DFT results

[r²SCAN+rVV10] Sn5SeS4 (space group I4/mmm): volume = 24.7 Å³ per atom